Simulation summary

We ran SevenNet-l3i5 (machine-learned potential) on L12 TiPd3 [Pm-3m] (+2% biaxial strain in the (001) plane, other dimensions held) and found that its lowest optical phonon frequency at Γ (imaginary shown as negative) is -54.93 cm-1. We ran SCAN on MoHf2N3 [Immm] and found that its DOS within ~0.2 eV of EF is 0.339 states/eV per atom. When ordered K0.5Rb0.5AlTe2 [P2/m] is calculated with LDA (remark: without LO-TO splitting), the highest phonon wavenumber at q = 0 (without LO–TO splitting) is 369 cm-1. When AgRhS2 [R-3m] is calculated with HSE06, the calculated bandgap energy is 1.72 eV. When In4BAs2PSb2 [Cm] (ε_biax = -2.4% in the (001) plane) is calculated with vdW-DF2, the strain energy Es is 8.718 meV atom⁻¹ and the average in-plane stress (tensile positive) is -1.946 GPa. When PtSrO3 [Imma] is calculated with MACE-MPA-0 (machine-learned potential) (remark: doubtful: the cell is unstable against strain in DFT), the bulk elastic modulus is 137 GPa. When SrCdSn [P63mc] is calculated with RPA@r2SCAN (remark: doubtful: it includes the strain energy of another functional's geometry), the formation enthalpy is -0.59 eV/atom. We ran AM05 on ordered GeS0.4Se0.6 [I4/mmm] and found that its lowest optical phonon frequency at Γ (imaginary shown as negative) is -102.3 cm-1. When BiIn2SbS6 [Pmn2_1] (ε_biax = -0.75% in the (100) plane) is calculated with GW (G0W0@HSE06), the calculated bandgap energy is 2.51 eV. Measurements on MnNi3 (Pm-3m) find a saturation moment per atom of 1.1 μB (Cu3Au type, 0 K, ordered state). When L12 MnNi3 [Pm-3m] is calculated with LDA (VWN), the magnetic moment is 1.09 μB/atom. When PbZr3Sr4O12 [Im-3m] is calculated with HSE06, the cell volume per atom is 14.4 Å³ per atom. We ran r²SCAN on ordered ZnSnSe1.5Te0.5 [Cm] and found that its electron effective mass is 0.35 mₑ.